Calculated properties

1. NBr + Cl channel of gas-phase NClBr dissociation: ωB97M-V//ωB97X-D3(BJ) (remark: not checked against measurements) 0 K bond dissociation energy 2.09 eV
2. the gas-phase dissociation BF3(SMe2) → BF3 + Me2S: PBE0-D3(BJ)//ωB97X-D3(BJ) (remark: not checked against measurements) 0 K bond dissociation energy 0.47 eV
3. GeI + F channel of gas-phase GeFI dissociation: r2SCAN-D4//ωB97X-D3(BJ) (remark: not checked against measurements) 0 K bond dissociation energy 5.27 eV
4. the gas-phase dissociation NHEt → CH2=NH + CH3, parent molecule: ethylaminyl radical: B2GP-PLYP-D3(BJ)//ωB97X-D3(BJ) (remark: not checked against measurements) 0 K bond dissociation energy 0.84 eV
5. gas-phase dissociation BH(NMe2)2 → BH(NMe2) + NMe2: ωB97M-V//ωB97X-D3(BJ) (remark: not checked against measurements) 0 K bond dissociation energy 4.86 eV
6. the gas-phase dissociation Ir(PH3) → Ir + PH3: ωB97M-V//ωB97X-D3(BJ) (remark: not checked against measurements; includes a large, rough spin-orbit shift) 0 K bond dissociation energy 1.95 eV
7. the gas-phase dissociation NCl → N + Cl: B2GP-PLYP-D3(BJ)//ωB97X-D3(BJ) (remark: not checked against measurements) 0 K bond dissociation energy 2.65 eV
8. the gas-phase dissociation Si(OMe)4 → Si(OMe)3 + OCH3: B2GP-PLYP-D3(BJ)//ωB97X-D3(BJ) (remark: not checked against measurements) 0 K bond dissociation energy 5.31 eV
9. GeFCl2 + Cl channel of gas-phase GeFCl3 dissociation: r2SCAN-D4//ωB97X-D3(BJ) (remark: not checked against measurements) 0 K bond dissociation energy 3.77 eV
10. gas-phase dissociation nBuOH → CH3CH2CH2CHOH + H, parent molecule: 1-butanol: CCSD(T)//ωB97X-D3(BJ) (remark: not checked against measurements) 0 K bond dissociation energy 4.03 eV
11. removal of CO from gaseous YCl3(CO) to leave YCl3: ωB97M-V//ωB97X-D3(BJ) (remark: not checked against measurements) 0 K bond dissociation energy 0.58 eV
12. gas-phase dissociation Te(iPr)Cl → Te(iPr) + Cl: B2GP-PLYP-D3(BJ)//ωB97X-D3(BJ) (remark: not checked against measurements; a structure keeps a stray imaginary mode) 0 K bond dissociation energy 2.62 eV
13. gas-phase dissociation B(NMe3) → B + NMe3: PBE0-D3(BJ)//ωB97X-D3(BJ) (remark: not checked against measurements) 0 K bond dissociation energy 1.08 eV
14. AsO2 + H channel of gas-phase AsO2H dissociation: PBE0-D3(BJ)//ωB97X-D3(BJ) (remark: not checked against measurements) 0 K bond dissociation energy 2.34 eV
15. Ru(CO)2 + Br channel of gas-phase RuBr(CO)2 dissociation: r2SCAN-D4//ωB97X-D3(BJ) (remark: not checked against measurements) 0 K bond dissociation energy 3.60 eV
16. gas-phase dissociation W(iPr)F5 → W(iPr)F4 + F: PBE0-D3(BJ)//ωB97X-D3(BJ) (remark: not checked against measurements) 0 K bond dissociation energy 4.23 eV
17. gas-phase dissociation ZnCl2(NCMe) → ZnCl(NCMe) + Cl, NCMe: acetonitrile: PBE0-D3(BJ)//ωB97X-D3(BJ) (remark: not checked against measurements) 0 K bond dissociation energy 4.52 eV
18. gas-phase dissociation AsH2(iPr) → AsH2 + iPr: B2GP-PLYP-D3(BJ)//ωB97X-D3(BJ) (remark: not checked against measurements) 0 K bond dissociation energy 2.41 eV
19. CH2FCH + F channel of gas-phase CH2FCHF dissociation, parent molecule: 1,2-difluoroethyl radical: B2GP-PLYP-D3(BJ)//ωB97X-D3(BJ) (remark: not checked against measurements; a ground state's spin is unsure) 0 K bond dissociation energy 5.16 eV
20. the gas-phase dissociation SeO2(OH) → SeO(OH) + O: r2SCAN-D4//ωB97X-D3(BJ) (remark: not checked against measurements) 0 K bond dissociation energy 2.78 eV
21. the gas-phase dissociation InMe3(PMe3) → InMe3 + PMe3: B2GP-PLYP-D3(BJ)//ωB97X-D3(BJ) (remark: not checked against measurements) 0 K bond dissociation energy 0.81 eV
22. the gas-phase dissociation IrOF3 → IrF3 + O: ωB97M-V//ωB97X-D3(BJ) (remark: not checked against measurements; unsure, as CCSD(T) disagrees) 0 K bond dissociation energy 3.70 eV
23. gas-phase dissociation MoCl(NMe2) → MoCl + NMe2: r2SCAN-D4//ωB97X-D3(BJ) (remark: not checked against measurements) 0 K bond dissociation energy 2.90 eV
24. the gas-phase dissociation Hf(OMe)4(AsH3) → Hf(OMe)4 + AsH3: ωB97M-V//ωB97X-D3(BJ) (remark: not checked against measurements) 0 K bond dissociation energy 0.06 eV
25. removal of NH2 from gaseous Mo(NH2)4 to leave Mo(NH2)3: ωB97M-V//ωB97X-D3(BJ) (remark: not checked against measurements) 0 K bond dissociation energy 3.01 eV
26. gas-phase dissociation In(tBu)3 → In(tBu)2 + tBu: ωB97M-V//ωB97X-D3(BJ) (remark: not checked against measurements) 0 K bond dissociation energy 2.11 eV
27. Sn(OH)2 + F channel of gas-phase SnF(OH)2 dissociation: r2SCAN-D4//ωB97X-D3(BJ) (remark: not checked against measurements) 0 K bond dissociation energy 3.08 eV
28. the gas-phase dissociation AlMe(iPr) → AlMe + iPr: ωB97M-V//ωB97X-D3(BJ) (remark: not checked against measurements) 0 K bond dissociation energy 1.29 eV
29. gas-phase dissociation Ru(EtCp)Et(CO)2 → Ru(EtCp)Et(CO) + CO: B2GP-PLYP-D3(BJ)//ωB97X-D3(BJ) (remark: not checked against measurements) 0 K bond dissociation energy 1.67 eV
30. removal of CO from gaseous MoBr2(CO) to leave MoBr2: PBE0-D3(BJ)//ωB97X-D3(BJ) (remark: not checked against measurements) 0 K bond dissociation energy 1.25 eV
31. WF4(AsH3) + O channel of gas-phase WOF4(AsH3) dissociation: r2SCAN-D4//ωB97X-D3(BJ) (remark: not checked against measurements) 0 K bond dissociation energy 7.51 eV
32. the gas-phase dissociation Si(OH)2 → Si(OH) + OH: PBE0-D3(BJ)//ωB97X-D3(BJ) (remark: not checked against measurements) 0 K bond dissociation energy 5.18 eV